Computed values

[DFT-r2SCAN] Gd₂GeO₅ (C2/c, #15), at 600 kelvin: phonon thermal conductivity in the a direction inside one 100 nm grain = 1.4 W m-1 K-1, b-axis κ_ph within one 100 nm crystallite = 1.4 W m-1 K-1, lattice contribution to the thermal conductivity along c within one grain of size 100 nm = 1.4 W m-1 K-1
[DFT-r2SCAN] CaAlAsO (P63mc), at 300 K: phonon thermal conductivity in the a direction inside one 100 nm grain = 7.2 W m-1 K-1, b-axis κ_ph within one 100 nm crystallite = 7.2 W m-1 K-1, lattice contribution to the thermal conductivity along c within one grain of size 100 nm = 4.1 W m-1 K-1
[r²SCAN+U] Cr₂MnO₆Sn (R3, #146), at 300 kelvin: phonon thermal conductivity in the a direction inside one 100 nm grain = 7.4 W m-1 K-1, b-axis κ_ph within one 100 nm crystallite = 7.4 W m-1 K-1, lattice contribution to the thermal conductivity along c within one grain of size 100 nm = 7.2 W m-1 K-1
[DFT-r2SCAN] lithium zinc orthogermanate (Pc, #7), at 300 kelvin: phonon thermal conductivity in the a direction inside one 100 nm grain = 8.0 W m-1 K-1, b-axis κ_ph within one 100 nm crystallite = 6.2 W m-1 K-1, lattice contribution to the thermal conductivity along c within one grain of size 100 nm = 6.8 W m-1 K-1
[r²SCAN+U] CrInMnO₄ (Imma, #74), at 600 kelvin: phonon thermal conductivity in the a direction inside one 100 nm grain = 5.9 W m-1 K-1, b-axis κ_ph within one 100 nm crystallite = 5.5 W m-1 K-1, lattice contribution to the thermal conductivity along c within one grain of size 100 nm = 4.8 W m-1 K-1
[DFT-r2SCAN] silver(I) tellurate (C2/m, #12), at 300 kelvin: phonon thermal conductivity in the a direction inside one 100 nm grain = 2.6 W m-1 K-1, b-axis κ_ph within one 100 nm crystallite = 6.8 W m-1 K-1, lattice contribution to the thermal conductivity along c within one grain of size 100 nm = 1.8 W m-1 K-1
[r²SCAN+U] CrO₆SbZr (P4₂nm, #102), at 300 kelvin: phonon thermal conductivity in the a direction inside one 100 nm grain = 9.5 W m-1 K-1, b-axis κ_ph within one 100 nm crystallite = 9.5 W m-1 K-1, lattice contribution to the thermal conductivity along c within one grain of size 100 nm = 8.8 W m-1 K-1
[r²SCAN+rVV10] AsMgPSn (Cc, #9), at 300 kelvin: phonon thermal conductivity in the a direction inside one 100 nm grain = 5.2 W m-1 K-1, b-axis κ_ph within one 100 nm crystallite = 4.6 W m-1 K-1, lattice contribution to the thermal conductivity along c within one grain of size 100 nm = 5.4 W m-1 K-1
[r²SCAN+U] CrInO₆Te (P3̄1c, #163), at 600 kelvin: phonon thermal conductivity in the a direction inside one 100 nm grain = 5.6 W m-1 K-1, b-axis κ_ph within one 100 nm crystallite = 5.6 W m-1 K-1, lattice contribution to the thermal conductivity along c within one grain of size 100 nm = 4.8 W m-1 K-1
[DFT-r2SCAN] Tb2Cu(SO4)2(TeO3)2 (P-1), at 600 K: phonon thermal conductivity in the a direction inside one 100 nm grain = 1.4 W m-1 K-1, b-axis κ_ph within one 100 nm crystallite = 0.97 W m-1 K-1, lattice contribution to the thermal conductivity along c within one grain of size 100 nm = 1.0 W m-1 K-1
[DFT-r2SCAN] DyMoO4F (P21/c), at 600 K: phonon thermal conductivity in the a direction inside one 100 nm grain = 1.3 W m-1 K-1, b-axis κ_ph within one 100 nm crystallite = 1.2 W m-1 K-1, lattice contribution to the thermal conductivity along c within one grain of size 100 nm = 1.5 W m-1 K-1
[DFT-r2SCAN] CdCu₂S₂SiTe₂ (Fmm2, #42), at 300 kelvin: phonon thermal conductivity in the a direction inside one 100 nm grain = 1.6 W m-1 K-1, b-axis κ_ph within one 100 nm crystallite = 1.4 W m-1 K-1, lattice contribution to the thermal conductivity along c within one grain of size 100 nm = 1.0 W m-1 K-1
[DFT-r2SCAN] F₆Ga₃O₆RbSe₂ (P6₃mc, #186), at 300 kelvin: phonon thermal conductivity in the a direction inside one 100 nm grain = 1.6 W m-1 K-1, b-axis κ_ph within one 100 nm crystallite = 1.6 W m-1 K-1, lattice contribution to the thermal conductivity along c within one grain of size 100 nm = 0.60 W m-1 K-1
[DFT-r2SCAN] inverse spinel magnesium gallium oxide (P4₁22, #91), at 300 kelvin: phonon thermal conductivity in the a direction inside one 100 nm grain = 9.5 W m-1 K-1, b-axis κ_ph within one 100 nm crystallite = 9.5 W m-1 K-1, lattice contribution to the thermal conductivity along c within one grain of size 100 nm = 10 W m-1 K-1
[DFT-r2SCAN] AlCaO₆ScSi (P2₁/c, #14), at 600 kelvin: phonon thermal conductivity in the a direction inside one 100 nm grain = 3.6 W m-1 K-1, b-axis κ_ph within one 100 nm crystallite = 2.5 W m-1 K-1, lattice contribution to the thermal conductivity along c within one grain of size 100 nm = 2.7 W m-1 K-1
[DFT-r2SCAN] AlCu₂SSe₂ (Cc, #9), at 300 kelvin (remark: metallic, and in good metals electrons carry most of the heat; the lattice part leaves out scattering by electrons, so may be too high): phonon thermal conductivity in the a direction inside one 100 nm grain = 3.3 W m-1 K-1, b-axis κ_ph within one 100 nm crystallite = 3.2 W m-1 K-1, lattice contribution to the thermal conductivity along c within one grain of size 100 nm = 3.4 W m-1 K-1